Relaxed structures from a DFT study of an O vacancy near the interface of amorphous SiO2 on rutile SnO2(101)

They can include metastable forms and reference structures, such as a clean host or a free molecule. Learned potentials proposed many of the starting structures, and made any amorphous part.

A reaction's end (H2O179Si40Sn50), relaxed in r2SCAN:
271
Lattice="12.4198 0 0 1.6496 10.9909 0 0 0 26.076" pbc="T T T"
O 2.344 5.259 0.024
O 5.014 1.391 0.217
O 7.292 2.317 0.23
O 8.544 7.93 0.303
O 5.99 6.493 0.409
O 2.189 0.207 0.549
Sn 0.308 1.335 0.731
O 10.796 8.798 0.699
O 13.882 10.329 0.803
Sn 1.166 6.434 1.055
Sn 6.737 0.49 1.237
Sn 10.141 6.898 1.233
Sn 6.638 8.198 1.16
Sn 3.237 9.401 1.241
Sn 3.256 1.746 1.292
Sn 8.506 3.719 1.285
Sn 5.058 5.04 1.264
Sn 11.963 10.377 1.307
O 10.892 1.272 1.838
O 3.832 3.521 2.049
O 11.866 6.343 2.04
O 2.02 7.902 2.041
O 6.665 4.134 2.107
O 8.963 5.531 2.079
O 4.838 8.58 2.108
O 7.294 9.992 2.083
O 10.131 10.882 2.14
O 1.32 2.023 2.294
O 1.571 5.201 2.905
O 6.194 1.394 3.002
O 8.664 2.74 3.003
O 11.377 3.668 3.022
O 4.37 5.853 3.007
O 9.683 7.926 3.035
O 3.484 0.757 3.08
O 6.903 7.324 3.067
O 12.188 9.46 3.093
O 2.719 10.149 3.173
Sn 10.495 2.084 3.776
Sn 3.208 4.352 3.841
Sn 12.166 5.291 3.833
Sn 6.821 3.16 3.907
Sn 8.562 6.48 3.936
Sn 5.045 7.608 3.903
Sn 1.507 8.681 3.91
Sn 10.311 9.744 3.896
Sn 6.772 10.849 3.908
Sn 1.617 0.972 3.984
O 9.318 0.555 4.692
O 12.107 1.201 4.71
O 4.941 3.471 4.69
O 7.448 4.947 4.74
O 10.278 5.677 4.711
O 12.759 7.152 4.678
O 3.166 7.819 4.724
O 8.461 10.027 4.741
O 2.168 2.812 4.754
O 5.613 9.387 4.765
O 4.612 0.724 5.721
O 7.055 2.231 5.708
O 9.899 2.88 5.651
O 12.394 4.429 5.697
O 2.775 5.152 5.699
O 5.256 6.646 5.704
O 8.066 7.317 5.746
O 10.561 8.828 5.725
O 13.413 9.499 5.736
O 1.799 0.088 5.802
Sn 8.777 1.396 6.504
Sn 5.167 2.543 6.533
Sn 10.501 4.639 6.463
Sn 12.268 7.982 6.502
Sn 12.32 0.318 6.564
Sn 1.651 3.65 6.569
Sn 6.923 5.796 6.558
Sn 3.393 6.924 6.559
Sn 8.699 9.091 6.581
Sn 5.135 10.221 6.607
O 11.167 6.424 7.287
O 10.445 0.539 7.382
O 0.497 2.114 7.387
O 3.32 2.805 7.415
O 5.766 4.317 7.389
O 8.658 5.005 7.359
O 1.51 7.18 7.396
O 3.961 8.717 7.399
O 6.836 9.383 7.413
O 9.311 10.885 7.396
O 5.419 1.567 8.328
O 8.295 2.253 8.346
O 10.751 3.78 8.327
O 6.409 6.67 8.33
O 2.935 0.074 8.392
O 1.125 4.48 8.381
O 3.594 5.99 8.373
O 8.956 8.131 8.391
O 11.724 8.767 8.387
O 1.773 10.381 8.411
Sn 10.646 7.125 9.062
Sn 7.112 0.781 9.186
Sn 3.585 1.871 9.24
Sn 12.446 2.924 9.209
Sn 8.903 4.085 9.17
Sn 5.277 5.206 9.239
Sn 1.749 6.277 9.241
Sn 7.02 8.431 9.227
Sn 12.317 10.598 9.198
Sn 3.463 9.546 9.257
O 7.02 4.373 9.953
O 5.137 8.73 10.038
O 11.27 1.393 10.085
O 1.72 2.144 10.112
O 4.271 3.623 10.142
O 9.514 5.882 10.115
O 2.281 8.076 10.114
O 7.775 10.191 10.065
O 10.494 10.938 10.117
O 12.299 6.582 10.182
H 9.856 9.051 10.183
H 9.893 8.52 10.752
O 3.776 0.762 10.921
O 6.495 1.655 10.917
O 11.827 3.839 10.893
O 2.029 5.21 10.945
O 7.229 7.399 10.918
O 9.067 3.133 10.97
O 4.734 6.066 11.011
O 12.503 9.603 11.049
O 2.894 10.388 11.108
Sn 7.143 3.397 11.713
Sn 10.714 2.37 11.819
Sn 5.439 0.034 11.884
Sn 1.992 1.103 11.909
Sn 12.664 5.433 11.93
Sn 5.449 7.84 11.926
Sn 3.693 4.506 11.965
Sn 1.778 8.928 11.989
Sn 10.83 10.146 12.013
Sn 8.939 6.85 12.084
O 12.605 1.701 12.652
O 7.84 5.215 12.693
O 6.281 9.453 12.653
O 9.063 10.851 12.732
O 3.222 2.725 12.812
O 5.605 4.201 12.841
O 3.518 8.09 12.773
O 9.628 0.94 12.902
O 10.893 5.658 12.85
O 1.261 7.061 12.914
O 1.064 4.128 13.192
O 7.73 2.628 13.399
O 5.279 1.193 13.501
Si 8.064 1.115 13.636
O 11.01 3.292 13.609
O 3.374 5.513 13.634
O 5.916 6.833 13.582
O 2.659 0.531 13.698
Si 6.492 5.366 13.673
Si 2.754 6.961 13.735
O 11.079 9.18 13.682
Si 12.604 2.941 13.797
O 13.635 9.676 13.772
Si 3.813 1.641 13.982
Si 10.66 5.141 14.421
Si 12.332 9.445 14.708
O 9.384 4.346 15.026
O 10.274 6.649 15.019
O 7.886 0.805 15.174
O 0.541 2.311 15.206
O 12.087 4.87 15.223
O 6.834 4.981 15.194
O 2.75 7.499 15.247
O 3.902 2.146 15.518
O 12.094 10.698 15.716
O 12.261 8.191 15.761
Si 8.153 4.528 16.038
Si 10.995 7.327 16.285
Si 7.559 1.499 16.613
O 7.866 3.081 16.69
Si 12.499 2.247 16.75
Si 12.615 5.133 16.751
Si 2.776 6.932 16.762
O 1.622 5.823 16.874
O 6 1.255 16.982
O 10.967 1.831 17.014
Si 4.622 2.128 16.977
O 4.112 6.077 17.059
Si 10.192 0.409 17.152
O 8.509 5.636 17.156
O 9.846 8.02 17.183
O 1.066 1.14 17.333
O 5.072 3.642 17.329
O 11.55 6.189 17.332
O 8.64 0.716 17.532
O 12.69 3.694 17.461
O 2.639 8.174 17.812
Si 8.876 6.981 17.984
O 3.577 1.55 18.083
Si 4.75 5.015 18.089
O 7.559 7.842 18.285
O 12.44 10.546 18.392
Si 2.108 1.029 18.543
O 5.087 8.275 18.549
O 6.021 5.768 18.763
Si 3.643 8.858 18.91
O 3.768 10.456 18.903
Si 6.263 7.347 19.085
O 3.787 4.602 19.324
O 9.496 6.541 19.4
O 1.507 1.94 19.755
Si 12.467 10.56 20.006
O 3.253 8.455 20.42
O 12.518 9.044 20.529
O 9.514 0.337 20.598
O 12.12 0.353 20.561
O 6.42 7.549 20.678
Si 0.395 1.758 20.933
Si 3.881 4.584 20.928
Si 9.783 6.323 20.955
O 11.692 2.92 21.206
O 9.807 4.751 21.264
O 1.394 6.888 21.324
O 11.223 6.9 21.335
O 2.537 3.844 21.416
O 7.966 9.571 21.411
O 3.926 6.101 21.455
O 5.783 1.237 21.625
O 5.145 3.776 21.589
Si 2.929 7.358 21.553
Si 12.506 7.804 21.552
Si 7.439 8.071 21.808
O 8.676 7.044 21.883
Si 9.321 0.848 22.123
Si 10.466 3.555 22.093
O 9.283 2.453 22.238
O 1.23 1.745 22.335
Si 8.077 10.903 22.322
Si 5.198 2.451 22.529
O 7.971 0.203 22.709
Si 2.294 2.904 22.696
O 10.654 0.396 22.925
O 3.049 7.963 23.025
O 3.696 2.213 23.119
O 12.525 8.343 23.081
O 6.698 8.162 23.248
O 10.882 4.093 23.586
O 4.679 9.864 23.688
O 7.191 10.665 23.651
O 1.751 3.948 23.806
O 6.137 2.487 23.873
O 2.12 10.281 23.876
Si 3.276 9.156 24.076
Si 6.189 9.468 24.099
Si 11.539 0.068 24.216
O 10.299 8.445 24.377
Si 11.951 8.421 24.57
O 11.795 1.412 25.075
O 12.186 10.03 25.075
Si 10.822 4.433 25.175
Si 1.523 4.042 25.379
Si 5.863 2.59 25.457
O 10.328 5.908 25.581
O 12.73 7.419 25.563
O 3.265 8.507 25.555
O 5.097 3.963 25.686
Si 9.537 9.039 25.671
O 6.258 9.317 25.678
O 9.052 10.544 25.683
O 12.37 4.279 25.762
O 1.926 2.602 25.994
O 9.828 3.407 25.973

A reaction's end (H2O179Si40Sn50), relaxed in r2SCAN:
271
Lattice="12.4198 0 0 1.6496 10.9909 0 0 0 26.076" pbc="T T T"
O 2.353 5.248 0.052
O 5.012 1.381 0.223
O 7.287 2.314 0.239
O 8.543 7.922 0.32
O 5.984 6.484 0.417
O 2.181 0.192 0.563
Sn 0.303 1.324 0.736
O 10.796 8.792 0.714
O 13.872 10.319 0.816
Sn 1.159 6.421 1.075
Sn 6.734 0.481 1.24
Sn 6.632 8.188 1.171
Sn 3.252 1.731 1.3
Sn 8.498 3.724 1.293
Sn 5.039 5.033 1.265
Sn 10.138 6.894 1.255
Sn 3.224 9.386 1.257
Sn 11.957 10.373 1.328
O 10.893 1.269 1.854
O 3.823 3.508 2.057
O 6.652 4.13 2.106
O 8.96 5.529 2.103
O 11.862 6.35 2.068
O 2.006 7.894 2.062
O 4.83 8.567 2.117
O 7.291 9.98 2.091
O 10.124 10.876 2.154
O 1.314 2.016 2.299
O 1.56 5.197 2.926
O 6.182 1.38 3.004
O 8.655 2.736 3.006
O 11.374 3.684 3.039
O 4.356 5.841 3.011
O 3.476 0.745 3.091
O 6.896 7.318 3.082
O 9.678 7.931 3.054
O 12.18 9.458 3.115
O 2.708 10.137 3.189
Sn 10.492 2.101 3.788
Sn 3.196 4.337 3.847
Sn 6.807 3.147 3.899
Sn 12.158 5.3 3.864
Sn 5.031 7.591 3.91
Sn 1.493 8.674 3.939
Sn 10.306 9.746 3.917
Sn 6.765 10.83 3.91
Sn 1.603 0.963 3.989
Sn 8.56 6.491 3.959
O 9.315 0.567 4.694
O 12.098 1.2 4.717
O 4.929 3.454 4.689
O 7.446 4.934 4.729
O 12.744 7.15 4.713
O 3.155 7.804 4.739
O 2.151 2.801 4.764
O 10.277 5.703 4.752
O 5.6 9.37 4.769
O 8.451 10.018 4.758
O 4.602 0.7 5.726
O 7.045 2.224 5.7
O 9.904 2.914 5.659
O 12.389 4.46 5.738
O 2.77 5.13 5.71
O 5.242 6.619 5.706
O 1.784 0.08 5.807
O 8.049 7.311 5.777
O 10.551 8.833 5.751
O 13.396 9.486 5.763
Sn 8.786 1.422 6.492
Sn 5.154 2.509 6.526
Sn 10.5 4.683 6.516
Sn 6.907 5.744 6.536
Sn 12.245 7.964 6.55
Sn 12.304 0.316 6.571
Sn 1.641 3.635 6.585
Sn 3.377 6.899 6.571
Sn 8.698 9.097 6.609
Sn 5.109 10.203 6.601
O 10.433 0.55 7.378
O 0.488 2.111 7.402
O 3.316 2.774 7.419
O 5.748 4.271 7.38
O 8.638 5.011 7.377
O 11.114 6.471 7.407
O 1.501 7.16 7.418
O 3.958 8.691 7.405
O 6.812 9.371 7.418
O 9.288 10.92 7.391
O 5.418 1.532 8.341
O 8.312 2.316 8.314
O 6.36 6.589 8.302
O 2.933 0.048 8.396
O 10.749 3.794 8.351
O 1.135 4.462 8.401
O 3.581 5.958 8.384
O 11.736 8.799 8.408
O 1.766 10.384 8.411
O 8.917 8.179 8.455
Sn 6.929 8.309 9.149
Sn 7.168 0.885 9.165
Sn 3.57 1.837 9.243
Sn 12.443 2.928 9.232
Sn 8.92 4.141 9.209
Sn 5.245 5.129 9.236
Sn 10.631 7.25 9.221
Sn 12.303 10.617 9.203
Sn 1.737 6.259 9.268
Sn 3.435 9.531 9.252
O 6.995 4.32 9.95
O 5.125 8.716 10.02
O 11.261 1.399 10.053
O 1.723 2.109 10.121
O 2.287 8.053 10.126
O 7.836 10.117 10.062
O 10.444 10.913 10.071
O 4.253 3.573 10.156
O 9.492 5.91 10.176
O 12.315 6.562 10.226
H 8.674 9.663 10.256
H 10.262 8.481 10.845
O 3.808 0.722 10.928
O 6.469 1.604 10.927
O 9.046 3.083 10.942
O 11.801 3.812 10.922
O 7.197 7.391 10.883
O 2.019 5.17 10.967
O 4.73 6.024 11.005
O 12.585 9.704 11.056
O 2.951 10.35 11.116
Sn 7.143 3.357 11.726
Sn 10.676 2.279 11.808
Sn 2.008 1.071 11.924
Sn 5.424 7.817 11.906
Sn 10.774 9.905 11.932
Sn 5.418 0.063 11.997
Sn 3.675 4.48 11.976
Sn 12.651 5.397 11.96
Sn 1.783 8.932 12.004
Sn 8.826 6.864 12.161
O 12.628 1.627 12.635
O 6.304 9.414 12.632
O 7.772 5.139 12.662
O 9.032 10.748 12.707
O 9.609 0.777 12.79
O 3.197 2.701 12.826
O 3.527 8.069 12.765
O 5.565 4.13 12.858
O 10.919 5.705 12.92
O 1.268 7.051 12.928
O 0.999 4.083 13.232
O 7.764 2.518 13.362
O 5.905 6.798 13.548
Si 8.118 0.999 13.579
O 5.269 1.218 13.585
O 10.941 3.128 13.582
O 3.359 5.492 13.643
O 2.683 0.499 13.719
Si 6.446 5.316 13.659
Si 2.758 6.95 13.74
O 11.134 9.173 13.713
Si 12.532 2.864 13.774
O 13.696 9.662 13.807
Si 3.784 1.653 14.029
Si 10.666 5.383 14.505
Si 12.372 9.495 14.727
O 9.38 4.52 14.937
O 7.916 0.73 15.129
O 10.325 6.844 15.128
O 0.495 2.314 15.212
O 6.806 4.967 15.184
O 2.8 7.506 15.245
O 12.044 4.932 15.264
O 3.86 2.178 15.556
O 12.15 10.792 15.692
O 12.318 8.313 15.877
Si 8.164 4.56 15.987
Si 11.07 7.446 16.424
Si 7.594 1.494 16.534
O 7.949 3.073 16.573
Si 12.519 2.275 16.77
Si 12.637 5.171 16.77
O 1.66 5.83 16.84
Si 2.812 6.942 16.761
O 6.031 1.284 16.916
Si 4.646 2.141 16.985
O 11.001 1.859 17.105
O 8.513 5.663 17.119
O 4.143 6.084 17.075
Si 10.216 0.439 17.154
O 1.126 1.19 17.327
O 5.111 3.648 17.345
O 9.891 8.06 17.338
O 11.626 6.254 17.405
O 8.655 0.737 17.498
O 12.715 3.728 17.468
O 2.662 8.178 17.817
Si 8.874 6.973 18.012
O 3.632 1.545 18.113
Si 4.767 5.016 18.107
O 7.559 7.839 18.301
O 12.427 10.536 18.387
Si 2.145 1.046 18.552
O 5.097 8.277 18.584
O 6.029 5.765 18.799
Si 3.652 8.871 18.922
O 3.779 10.467 18.897
Si 6.271 7.345 19.115
O 3.791 4.588 19.327
O 9.432 6.444 19.421
O 1.536 1.949 19.767
Si 12.47 10.57 20.001
O 3.248 8.481 20.433
O 12.123 0.376 20.539
O 12.539 9.062 20.545
O 9.516 0.341 20.6
O 6.438 7.542 20.706
Si 0.41 1.768 20.933
Si 3.883 4.589 20.933
Si 9.782 6.309 20.972
O 11.709 2.932 21.219
O 9.813 4.752 21.335
O 1.401 6.891 21.317
O 11.232 6.907 21.272
O 2.538 3.862 21.436
O 3.935 6.114 21.435
O 7.966 9.578 21.424
Si 12.51 7.803 21.543
O 5.784 1.243 21.636
O 5.146 3.783 21.6
Si 2.932 7.366 21.553
Si 7.455 8.076 21.83
O 8.704 7.065 21.907
Si 9.33 0.838 22.131
Si 10.488 3.545 22.128
O 1.238 1.747 22.34
O 9.308 2.441 22.267
Si 8.078 10.91 22.334
Si 5.199 2.458 22.539
O 7.975 0.204 22.717
Si 2.294 2.911 22.709
O 10.663 0.366 22.923
O 3.053 7.95 23.034
O 3.699 2.222 23.131
O 12.511 8.307 23.084
O 6.718 8.163 23.272
O 10.913 4.071 23.623
O 4.683 9.85 23.702
O 7.189 10.672 23.663
O 1.746 3.948 23.825
O 6.141 2.489 23.882
O 2.125 10.265 23.884
Si 3.28 9.141 24.088
Si 6.196 9.469 24.115
Si 11.54 0.048 24.222
O 10.297 8.427 24.393
Si 11.95 8.4 24.578
O 11.791 1.395 25.08
O 12.189 10.008 25.076
Si 10.833 4.421 25.206
Si 1.531 4.034 25.4
Si 5.859 2.584 25.464
O 10.331 5.895 25.608
O 12.729 7.401 25.573
O 3.263 8.494 25.568
O 5.083 3.952 25.691
Si 9.539 9.028 25.684
O 6.265 9.319 25.695
O 9.055 10.534 25.691
O 12.38 4.274 25.802
O 1.931 2.587 25.998
O 9.834 3.395 25.999

A reaction's end (H2O179Si40Sn50), relaxed in r2SCAN:
271
Lattice="12.4198 0 0 1.6496 10.9909 0 0 0 26.076" pbc="T T T"
O 2.342 5.259 0.03
O 5.02 1.395 0.229
O 7.297 2.325 0.242
O 8.555 7.935 0.321
O 6.006 6.494 0.424
O 2.197 0.207 0.561
Sn 0.315 1.337 0.738
O 10.807 8.806 0.714
O 13.889 10.332 0.815
Sn 1.176 6.439 1.071
Sn 6.748 0.498 1.248
Sn 10.154 6.903 1.248
Sn 6.649 8.202 1.173
Sn 3.262 1.75 1.303
Sn 8.515 3.727 1.297
Sn 5.068 5.043 1.277
Sn 3.244 9.402 1.252
Sn 11.973 10.387 1.324
O 10.906 1.283 1.854
O 3.84 3.527 2.06
O 6.676 4.142 2.121
O 8.981 5.534 2.1
O 11.877 6.351 2.059
O 2.027 7.908 2.059
O 4.847 8.58 2.117
O 7.3 10 2.09
O 10.141 10.89 2.155
O 1.33 2.026 2.303
O 1.583 5.211 2.924
O 6.206 1.401 3.014
O 8.678 2.751 3.017
O 11.393 3.687 3.047
O 4.384 5.856 3.022
O 9.698 7.934 3.05
O 3.496 0.765 3.092
O 6.917 7.332 3.083
O 12.2 9.47 3.11
O 2.73 10.153 3.187
Sn 10.509 2.106 3.801
Sn 6.834 3.169 3.92
Sn 3.219 4.356 3.853
Sn 12.179 5.307 3.86
Sn 5.057 7.611 3.915
Sn 1.517 8.691 3.933
Sn 10.326 9.755 3.912
Sn 6.786 10.854 3.916
Sn 1.629 0.977 3.994
Sn 8.578 6.49 3.954
O 9.333 0.575 4.703
O 12.123 1.209 4.723
O 4.953 3.476 4.704
O 12.77 7.161 4.702
O 3.18 7.823 4.737
O 8.472 10.024 4.744
O 2.171 2.821 4.765
O 7.463 4.957 4.758
O 10.297 5.71 4.752
O 5.626 9.39 4.773
O 4.628 0.726 5.73
O 7.071 2.244 5.718
O 9.919 2.92 5.675
O 12.409 4.474 5.739
O 2.795 5.154 5.714
O 5.272 6.653 5.722
O 10.574 8.832 5.738
O 1.819 0.095 5.812
O 8.083 7.32 5.77
O 13.424 9.499 5.759
Sn 8.801 1.421 6.512
Sn 5.184 2.542 6.545
Sn 10.521 4.693 6.515
Sn 12.271 7.976 6.532
Sn 12.341 0.325 6.575
Sn 1.666 3.656 6.584
Sn 6.936 5.804 6.576
Sn 3.405 6.927 6.571
Sn 8.714 9.097 6.591
Sn 5.153 10.221 6.615
O 10.47 0.567 7.383
O 0.512 2.13 7.399
O 3.337 2.808 7.428
O 5.786 4.319 7.406
O 8.662 5.015 7.396
O 11.144 6.478 7.404
O 1.526 7.177 7.408
O 3.982 8.715 7.412
O 6.851 9.378 7.42
O 9.317 10.898 7.37
O 5.436 1.561 8.334
O 2.966 0.064 8.408
O 8.293 2.25 8.354
O 10.755 3.791 8.354
O 1.142 4.489 8.394
O 3.615 5.992 8.387
O 6.44 6.669 8.363
O 8.968 8.174 8.432
O 11.781 8.822 8.39
O 1.813 10.403 8.419
Sn 7.126 0.737 9.178
Sn 3.603 1.864 9.249
Sn 12.462 2.945 9.224
Sn 8.905 4.058 9.175
Sn 5.292 5.2 9.248
Sn 10.665 7.301 9.191
Sn 7.049 8.433 9.243
Sn 12.352 10.633 9.202
Sn 1.767 6.281 9.252
Sn 3.49 9.541 9.269
O 7.041 4.388 9.99
O 11.289 1.42 10.065
O 1.735 2.152 10.12
O 2.312 8.072 10.122
O 5.17 8.698 10.053
O 7.762 10.178 10.08
O 10.498 10.921 10.057
O 4.294 3.617 10.153
O 9.543 5.903 10.166
O 12.329 6.593 10.203
O 3.78 0.765 10.934
O 6.488 1.62 10.899
O 11.814 3.832 10.914
H 10.244 8.371 10.903
O 9.072 3.138 10.979
O 2.036 5.2 10.95
O 4.765 6.057 11.028
O 7.3 7.406 10.963
O 12.576 9.691 11.044
O 2.939 10.378 11.118
Sn 7.129 3.329 11.713
Sn 10.694 2.302 11.815
Sn 5.432 0.012 11.894
Sn 1.99 1.107 11.912
Sn 12.646 5.434 11.916
Sn 5.447 7.827 11.949
Sn 10.733 9.939 11.864
Sn 3.691 4.498 11.963
Sn 8.909 6.637 11.966
Sn 1.782 8.94 11.99
O 12.593 1.71 12.651
O 7.84 5.137 12.717
O 6.25 9.445 12.672
O 9.043 10.771 12.696
O 9.625 0.818 12.802
O 3.2 2.73 12.82
O 5.605 4.16 12.844
O 10.783 5.694 12.793
O 3.513 8.069 12.776
O 1.247 7.046 12.91
H 9.076 7.856 13.118
O 1.037 4.151 13.196
O 7.763 2.535 13.364
O 5.263 1.191 13.494
Si 8.112 1.012 13.576
O 10.983 3.321 13.57
O 3.379 5.504 13.632
O 5.943 6.8 13.58
O 11.092 9.153 13.628
O 2.642 0.534 13.705
Si 6.474 5.319 13.687
Si 2.737 6.945 13.733
Si 12.575 2.956 13.786
O 13.66 9.641 13.79
Si 3.801 1.64 13.984
Si 10.609 5.128 14.394
Si 12.317 9.424 14.672
O 9.351 4.323 15.011
O 10.234 6.631 15.003
O 7.903 0.739 15.126
O 0.496 2.312 15.192
O 6.807 4.929 15.204
O 12.046 4.875 15.184
O 2.747 7.475 15.248
O 3.89 2.155 15.515
O 12.227 8.173 15.734
O 12.091 10.672 15.694
Si 8.133 4.481 16.042
Si 10.963 7.315 16.262
Si 7.556 1.437 16.558
Si 12.47 2.235 16.74
O 7.867 3.02 16.663
Si 12.58 5.124 16.718
O 1.595 5.796 16.84
Si 2.76 6.897 16.759
O 5.991 1.212 16.925
O 10.947 1.796 17.012
Si 4.624 2.1 16.967
Si 10.179 0.368 17.134
O 4.088 6.029 17.062
O 8.488 5.589 17.161
O 9.808 7.993 17.164
O 1.065 1.152 17.316
O 5.086 3.605 17.35
O 11.522 6.178 17.308
O 12.636 3.689 17.436
O 8.621 0.657 17.499
O 2.62 8.131 17.817
Si 8.856 6.945 17.977
O 3.581 1.511 18.07
Si 4.736 4.979 18.099
O 7.538 7.804 18.28
O 12.426 10.518 18.386
Si 2.102 1.013 18.528
O 5.068 8.253 18.544
O 5.995 5.746 18.78
Si 3.623 8.836 18.903
O 3.736 10.434 18.873
Si 6.243 7.327 19.09
O 3.771 4.564 19.329
O 9.49 6.517 19.39
O 1.515 1.925 19.748
Si 12.463 10.553 19.999
O 3.242 8.45 20.42
O 12.116 0.355 20.543
O 12.524 9.043 20.54
O 9.514 0.332 20.596
O 6.407 7.549 20.679
Si 0.4 1.751 20.927
Si 3.87 4.569 20.934
Si 9.78 6.315 20.948
O 11.703 2.919 21.21
O 9.815 4.746 21.269
O 1.389 6.881 21.333
O 11.215 6.907 21.325
O 2.527 3.835 21.428
O 3.919 6.092 21.442
O 7.965 9.566 21.413
O 5.781 1.231 21.636
O 5.136 3.767 21.6
Si 2.924 7.351 21.556
Si 12.503 7.8 21.558
Si 7.434 8.066 21.805
O 8.668 7.035 21.87
Si 9.328 0.842 22.123
Si 10.475 3.551 22.098
O 9.294 2.446 22.241
O 1.231 1.728 22.331
Si 8.08 10.896 22.326
Si 5.194 2.444 22.541
O 7.976 0.198 22.708
Si 2.287 2.89 22.706
O 10.661 0.387 22.926
O 3.056 7.954 23.029
O 3.692 2.204 23.132
O 12.521 8.33 23.09
O 6.699 8.153 23.249
O 10.885 4.092 23.594
O 4.684 9.855 23.696
O 7.2 10.654 23.659
O 1.74 3.934 23.816
O 6.135 2.484 23.884
O 2.125 10.271 23.877
Si 3.28 9.147 24.082
Si 6.195 9.459 24.105
Si 11.546 0.063 24.219
O 10.304 8.445 24.394
Si 11.956 8.419 24.582
O 11.806 1.407 25.079
O 12.196 10.027 25.08
Si 10.824 4.432 25.183
Si 1.522 4.04 25.388
Si 5.867 2.594 25.468
O 10.334 5.907 25.597
O 12.733 7.418 25.577
O 3.266 8.505 25.564
O 5.104 3.968 25.697
Si 9.547 9.044 25.688
O 6.266 9.309 25.684
O 9.061 10.55 25.697
O 12.369 4.27 25.774
O 1.933 2.603 26.005
O 9.828 3.406 25.98
